Calculated properties

According to DFT (PBEsol), TiW (space group Cmmm) (remark: doubtful: it includes the strain energy of another functional's geometry) has an enthalpy of formation of 0.0 eV per atom.

At the DFT-LDA level, an ultrathin sheet of NiSnO$_{2}$Cl$_{2}$ (space group #25) (1-layer) shows an enthalpy of formation of -1.1 eV per atom.